Calculated properties

Crystal  System  Method  Remark  ΔE_f(min) + ΔE_m(long-range) for charge state +1 [eV]
interstitial H in amorphous InGaZnO4 of low density (5.53 g/cm³)  168-atom sample no. 7, Fermi level at the conduction band minimum, against ½H2  r2SCAN meta-GGA  a learned potential made the glass; the activation energy is too high, to judge by measurements  0.11